compound & space group & system & functional & remark & result \\
\hline
alpha-quartz SiO2 & - & [0001], [11-20] shear strain component = +3% & non-SCC DFTB (tight binding) & - & energy relative to the unstrained cell 1.617 meV/atom; shear stress 1.387 GPa \\
IrMn7 & Fm-3m & +1% uniaxial strain along [001], other dimensions held & r2SCAN & doubtful & energy relative to the unstrained cell 0.191 meV/atom; uniaxial stress, positive in tension 0.904 GPa \\
Sc2Se3 & Fddd & +1.5% [001] uniaxial strain & MACE-MPA-0 (machine-learned potential) & - & energy relative to the unstrained cell 1.430 meV/atom; uniaxial stress, positive in tension 1.230 GPa \\
Kr & Fm-3m & +3% equibiaxial strain in (111) & MACE-MPA-0+D3(BJ) (machine-learned potential) & - & energy relative to the unstrained cell 0.369 meV/atom; mean in-plane stress, positive in tension -0.096 GPa \\
SnSi7C2Ge6 & R3m & -1.6% equibiaxial strain in (0001) & PET-OMat-S (machine-learned potential) & - & energy relative to the unstrained cell 5.878 meV/atom; mean in-plane stress, positive in tension -3.043 GPa \\
YIn5AlN7 & R3m & +2% biaxial strain in the (0001) plane, other dimensions held & PET-OMAD-S (machine-learned potential) & - & energy relative to the unstrained cell 12.50 meV/atom; mean in-plane stress, positive in tension 7.796 GPa \\
WNi7 & Fm-3m & +0.8% [111] uniaxial strain & MEAM (force field) & - & energy relative to the unstrained cell 0.866 meV/atom; uniaxial stress, positive in tension 3.027 GPa \\
antifluorite Mg2Ge & Fm-3m & +2% biaxial strain in the (111) plane, other dimensions held & r2SCAN & - & energy relative to the unstrained cell 7.057 meV/atom; mean in-plane stress, positive in tension 2.624 GPa \\